Simulation summary

Calculations on GaN, layered hexagonal, buckling suppressed by constraint, Y dopant on 8.33% of cation sites (epitaxially strained to the (0001) plane of the wurtzite phase at -3% biaxial strain, single Ga44Y4N48 SQS) with r2SCAN+rVV10 yield an average effective coordination number of Ga of 3.2, a d_mean(Ga), bond length of 1.851 angstrom, an average effective coordination number of Y of 4.2, a d_mean(Y), bond length of 2.219 angstrom, an average effective coordination number of N of 3.0 and a d_mean(N), bond length of 1.854 angstrom.
With r2SCAN+rVV10, we obtain for GaN (wurtzite) ((0001) film, +2% epitaxial strain) an average effective coordination number of Ga of 4.0, a d_mean(Ga), bond length of 1.964 angstrom, an average effective coordination number of N of 4.0 and a d_mean(N), bond length of 1.964 angstrom.
Calculations on rock salt GaN with Ca on 4.17% of the cation sites and Si on 4.17% of the cation sites (stress-free, one quasi-random Ga44Ca2Si2N48 cell) with r2SCAN+rVV10 yield an average effective coordination number of Ga of 5.8, a d_mean(Ga), bond length of 2.105 angstrom, an average effective coordination number of Si of 6.0, a d_mean(Si), bond length of 1.958 angstrom, an average effective coordination number of Ca of 6.0 and a d_mean(Ca), bond length of 2.287 angstrom.
With r2SCAN+rVV10, we obtain for tetragonal (P42/nmc) Hf0.5Zr0.5O2 with Ga on 6.25% of the cation sites and compensating vacancies on 1.56% of the O sites (clamped to the polar phase's (001) plane at +1% biaxial strain, in its own lowest orientation, one quasi-random Hf15Zr15Ga2O63 cell) (remark: the tetragonal cell is distorted, and is tetragonal only on average; the atoms moved further after the cell was relaxed, which leaves some stress) an average effective coordination number of Ga of 4.2, a d_mean(Ga), bond length of 1.894 angstrom, an average effective coordination number of Hf of 6.2, a d_mean(Hf), bond length of 2.114 angstrom, an average effective coordination number of Zr of 6.3 and a d_mean(Zr), bond length of 2.140 angstrom.
With r2SCAN+rVV10, we obtain for sphalerite-type GaN with Dy occupying 16.7% of the cation sublattice (fully relaxed, single Ga40Dy8N48 SQS) an average effective coordination number of Ga of 4.0, a d_mean(Ga), bond length of 1.960 angstrom, an average effective coordination number of Dy of 4.0, a d_mean(Dy), bond length of 2.211 angstrom, an average effective coordination number of N of 3.8 and a d_mean(N), bond length of 1.979 angstrom.
Calculations on layered hexagonal (held flat) GaN with Er on 41.7% of the cation sites (stress-free, one quasi-random Ga28Er20N48 cell) with r2SCAN+rVV10 yield an average effective coordination number of Ga of 3.7, a d_mean(Ga), bond length of 1.999 angstrom, an average effective coordination number of Er of 4.7, a d_mean(Er), bond length of 2.258 angstrom, an average effective coordination number of N of 3.7 and a d_mean(N), bond length of 2.076 angstrom.
With r2SCAN+rVV10, we obtain for (Mg, Ti)-codoped GaN in the rocksalt structure (16.7% and 16.7% of cation sites, respectively) (fully relaxed, single Ga32Mg8Ti8N48 SQS) an average effective coordination number of Ga of 5.9, a d_mean(Ga), bond length of 2.109 angstrom, an average effective coordination number of Ti of 5.7, a d_mean(Ti), bond length of 2.071 angstrom, an average effective coordination number of Mg of 6.0 and a d_mean(Mg), bond length of 2.169 angstrom.
With r2SCAN+rVV10, we obtain for Ga0.75Sc0.25N, layered hexagonal, buckling suppressed by constraint, B dopant on 16.7% of cation sites (fully relaxed, single Ga28Sc12B8N48 SQS) an average effective coordination number of Ga of 3.5, a d_mean(Ga), bond length of 1.935 angstrom, an average effective coordination number of B of 2.7, a d_mean(B), bond length of 1.468 angstrom, an average effective coordination number of Sc of 4.1 and a d_mean(Sc), bond length of 2.092 angstrom.
With r2SCAN+rVV10, we obtain for rs-Ga0.75Sc0.25N with 2.08 cation% B (fully relaxed, single Ga35Sc12BN48 SQS) an average effective coordination number of Ga of 5.8, a d_mean(Ga), bond length of 2.117 angstrom, an average effective coordination number of Sc of 5.9, a d_mean(Sc), bond length of 2.191 angstrom, an average effective coordination number of B of 3.0 and a d_mean(B), bond length of 1.496 angstrom.
Calculations on layered hexagonal (held flat) GaN with Ca on 8.33% of the cation sites and Hf on 8.33% of the cation sites (stress-free, one quasi-random Ga40Ca4Hf4N48 cell) with r2SCAN+rVV10 yield an average effective coordination number of Ga of 3.7, a d_mean(Ga), bond length of 1.968 angstrom, an average effective coordination number of Ca of 4.7, a d_mean(Ca), bond length of 2.263 angstrom, an average effective coordination number of Hf of 4.6 and a d_mean(Hf), bond length of 2.095 angstrom.
Calculations on layered hexagonal (held flat) GaN with Sc on 16.7% of the cation sites (clamped to the wurtzite phase's (0001) plane at +3% biaxial strain, one quasi-random Ga40Sc8N48 cell) with r2SCAN+rVV10 yield an average effective coordination number of Ga of 3.4, a d_mean(Ga), bond length of 1.927 angstrom, an average effective coordination number of Sc of 4.4, a d_mean(Sc), bond length of 2.091 angstrom, an average effective coordination number of N of 3.5 and a d_mean(N), bond length of 1.950 angstrom.
With r2SCAN+rVV10, we obtain for wurtzite GaN co-doped with Zn (25% of cation sites) and W (8.33% of cation sites) (fully relaxed, single Ga32Zn12W4N48 SQS) an average effective coordination number of Ga of 3.8, a d_mean(Ga), bond length of 1.940 angstrom, an average effective coordination number of W of 3.9, a d_mean(W), bond length of 1.873 angstrom, an average effective coordination number of Zn of 3.7 and a d_mean(Zn), bond length of 2.008 angstrom.
With r2SCAN+rVV10, we obtain for rs-GaN with 4.17 cation% Yb (fully relaxed, single Ga46Yb2N48 SQS) an average effective coordination number of Ga of 5.9, a d_mean(Ga), bond length of 2.111 angstrom, an average effective coordination number of Yb of 6.0, a d_mean(Yb), bond length of 2.251 angstrom, an average effective coordination number of N of 5.9 and a d_mean(N), bond length of 2.115 angstrom.
Calculations on non-polar orthorhombic Hf0.5Zr0.5O2 (space group Pbcn) co-doped with 12.5 cat.% Ga and 12.5 cat.% Ta (fully relaxed, single Hf12Zr12Ga4Ta4O64 SQS) with r2SCAN+rVV10 yield an average effective coordination number of Ga of 5.6, a d_mean(Ga), bond length of 2.003 angstrom, an average effective coordination number of Hf of 5.7, a d_mean(Hf), bond length of 2.074 angstrom, an average effective coordination number of Zr of 5.7 and a d_mean(Zr), bond length of 2.088 angstrom.
With r2SCAN+rVV10, we obtain for monoclinic (P21/c) ZrO2 with Ga on 6.25% of the cation sites and compensating vacancies on 1.56% of the O sites (stress-free, one quasi-random Zr30Ga2O63 cell) an average effective coordination number of Ga of 5.1, a d_mean(Ga), bond length of 1.983 angstrom, an average effective coordination number of Zr of 6.6, a d_mean(Zr), bond length of 2.134 angstrom, an average effective coordination number of O of 3.4 and a d_mean(O), bond length of 2.127 angstrom.
Calculations on zinc blende GaN with Zn on 33.3% of the cation sites and Ta on 16.7% of the cation sites (stress-free, one quasi-random Ga24Zn16Ta8N48 cell) with r2SCAN+rVV10 yield an average effective coordination number of Ga of 3.8, a d_mean(Ga), bond length of 1.944 angstrom, an average effective coordination number of Ta of 3.9, a d_mean(Ta), bond length of 1.941 angstrom, an average effective coordination number of Zn of 3.8 and a d_mean(Zn), bond length of 2.021 angstrom.
Calculations on rock salt Ga0.75Sc0.25N with Al on 8.33% of the cation sites (stress-free, one quasi-random Ga32Sc12Al4N48 cell) with r2SCAN+rVV10 yield an average effective coordination number of Ga of 5.9, a d_mean(Ga), bond length of 2.121 angstrom, an average effective coordination number of Sc of 6.0, a d_mean(Sc), bond length of 2.188 angstrom, an average effective coordination number of Al of 6.0 and a d_mean(Al), bond length of 2.075 angstrom.
Calculations on wurtzite GaN doped with 50% Sc on the cation sites, with the dopants aligned in continuous columns along the c axis (supercell of Ga24Sc24N48, σ_ij = 0 for all components) with r2SCAN+rVV10 yield an average effective coordination number of Ga of 4.0, a d_mean(Ga), bond length of 1.961 angstrom, an average effective coordination number of Sc of 4.0, a d_mean(Sc), bond length of 2.089 angstrom, an average effective coordination number of N of 3.9 and a d_mean(N), bond length of 2.016 angstrom.
Calculations on Ga0.75Sc0.25N (wurtzite), Y content 12.5% of cation sites (fully relaxed, single Ga30Sc12Y6N48 SQS) with r2SCAN+rVV10 yield an average effective coordination number of Ga of 4.0, a d_mean(Ga), bond length of 1.965 angstrom, an average effective coordination number of Y of 4.1, a d_mean(Y), bond length of 2.225 angstrom, an average effective coordination number of Sc of 4.0 and a d_mean(Sc), bond length of 2.090 angstrom.
Calculations on rock salt Ga0.75Sc0.25N with Gd on 4.17% of the cation sites (stress-free, one quasi-random Ga34Sc12Gd2N48 cell) with r2SCAN+rVV10 yield an average effective coordination number of Ga of 5.9, a d_mean(Ga), bond length of 2.136 angstrom, an average effective coordination number of Sc of 5.9, a d_mean(Sc), bond length of 2.199 angstrom, an average effective coordination number of Gd of 5.9 and a d_mean(Gd), bond length of 2.296 angstrom.
With r2SCAN+rVV10, we obtain for GaN, layered hexagonal, buckling suppressed by constraint, Lu dopant on 8.33% of cation sites (epitaxially strained to the (0001) plane of the wurtzite phase at -3% biaxial strain, single Ga44Lu4N48 SQS) an average effective coordination number of Ga of 3.2, a d_mean(Ga), bond length of 1.853 angstrom, an average effective coordination number of Lu of 4.4, a d_mean(Lu), bond length of 2.174 angstrom, an average effective coordination number of N of 3.1 and a d_mean(N), bond length of 1.860 angstrom.
Calculations on wurtzite GaN co-doped with Mg (16.7% of cation sites) and Si (16.7% of cation sites) ((0001) film, +2% epitaxial strain, one Ga32Mg8Si8N48 SQS supercell) with r2SCAN+rVV10 yield an average effective coordination number of Ga of 3.9, a d_mean(Ga), bond length of 1.955 angstrom, an average effective coordination number of Mg of 3.9, a d_mean(Mg), bond length of 2.059 angstrom, an average effective coordination number of Si of 3.9 and a d_mean(Si), bond length of 1.785 angstrom.
Calculations on layered hexagonal (held flat) GaN with Zn on 25% of the cation sites and Ti on 25% of the cation sites (stress-free, one quasi-random Ga24Zn12Ti12N48 cell) with r2SCAN+rVV10 yield an average effective coordination number of Ga of 4.0, a d_mean(Ga), bond length of 1.972 angstrom, an average effective coordination number of Zn of 4.0, a d_mean(Zn), bond length of 2.052 angstrom, an average effective coordination number of Ti of 4.1 and a d_mean(Ti), bond length of 1.964 angstrom.
Calculations on zinc-blende GaN co-doped with 2.08% Be on the cation sublattice and 2.08% O on the anion sublattice (fully relaxed, single Ga47BeN47O SQS) with r2SCAN+rVV10 yield an average effective coordination number of Ga of 4.0, a d_mean(Ga), bond length of 1.942 angstrom, an average effective coordination number of Be of 3.1, a d_mean(Be), bond length of 1.741 angstrom, an average effective coordination number of N of 4.0 and a d_mean(N), bond length of 1.937 angstrom.
With r2SCAN+rVV10, we obtain for wurtzite GaN with B on 12.5% of the cation sites (stress-free, one quasi-random Ga42B6N48 cell) an average effective coordination number of Ga of 4.0, a d_mean(Ga), bond length of 1.935 angstrom, an average effective coordination number of B of 3.8, a d_mean(B), bond length of 1.645 angstrom, an average effective coordination number of N of 3.6 and a d_mean(N), bond length of 1.864 angstrom.
Calculations on GaN (wurtzite), Lu content 50% of cation sites (fully relaxed, single Ga24Lu24N48 SQS) with r2SCAN+rVV10 yield an average effective coordination number of Ga of 3.9, a d_mean(Ga), bond length of 1.977 angstrom, an average effective coordination number of Lu of 4.0, a d_mean(Lu), bond length of 2.185 angstrom, an average effective coordination number of N of 3.7 and a d_mean(N), bond length of 2.056 angstrom.
With r2SCAN+rVV10, we obtain for rock-salt GaN with 18.8% of the cations replaced by Zn and 6.25% of the N atoms removed for charge neutrality (fully relaxed, single Ga39Zn9N45 SQS) an average effective coordination number of Ga of 5.3, a d_mean(Ga), bond length of 2.072 angstrom, an average effective coordination number of Zn of 5.3, a d_mean(Zn), bond length of 2.170 angstrom, an average effective coordination number of N of 5.5 and a d_mean(N), bond length of 2.084 angstrom.
With r2SCAN+rVV10, we obtain for wurtzite GaN with Ti on 18.8% of the cation sites and compensating vacancies on 6.25% of the cation sites (stress-free, one quasi-random Ga36Ti9N48 cell) an average effective coordination number of Ga of 4.0, a d_mean(Ga), bond length of 1.943 angstrom, an average effective coordination number of Ti of 3.8, a d_mean(Ti), bond length of 1.912 angstrom, an average effective coordination number of N of 3.7 and a d_mean(N), bond length of 1.936 angstrom.
With r2SCAN+rVV10, we obtain for layered hexagonal (held flat) GaN with Sc on 50% of the cation sites (stress-free, one quasi-random Ga24Sc24N48 cell) an average effective coordination number of Ga of 4.2, a d_mean(Ga), bond length of 2.022 angstrom, an average effective coordination number of Sc of 4.8, a d_mean(Sc), bond length of 2.137 angstrom, an average effective coordination number of N of 4.5 and a d_mean(N), bond length of 2.077 angstrom.
Calculations on Ga0.75Sc0.25N (wurtzite), In content 4.17% of cation sites (fully relaxed, single Ga34Sc12In2N48 SQS) with r2SCAN+rVV10 yield an average effective coordination number of Ga of 4.0, a d_mean(Ga), bond length of 1.956 angstrom, an average effective coordination number of Sc of 4.0, a d_mean(Sc), bond length of 2.078 angstrom, an average effective coordination number of In of 4.0 and a d_mean(In), bond length of 2.127 angstrom.
With r2SCAN+rVV10, we obtain for Ti-doped rocksalt GaN with Ti on 12.5% of cation sites and charge-compensating cation vacancies on 4.17% (fully relaxed, single Ga40Ti6N48 SQS) an average effective coordination number of Ga of 5.9, a d_mean(Ga), bond length of 2.099 angstrom, an average effective coordination number of Ti of 5.1, a d_mean(Ti), bond length of 2.044 angstrom, an average effective coordination number of N of 5.6 and a d_mean(N), bond length of 2.093 angstrom.
With r2SCAN+rVV10, we obtain for GaN with dual cation substitution by Li (4.17%) and Zr (8.33%) in the layered-hexagonal (h-BN-type) phase, layers held planar (fully relaxed, single Ga42Zr4Li2N48 SQS) an average effective coordination number of Ga of 3.6, a d_mean(Ga), bond length of 1.951 angstrom, an average effective coordination number of Zr of 4.4, a d_mean(Zr), bond length of 2.096 angstrom, an average effective coordination number of Li of 3.5 and a d_mean(Li), bond length of 2.026 angstrom.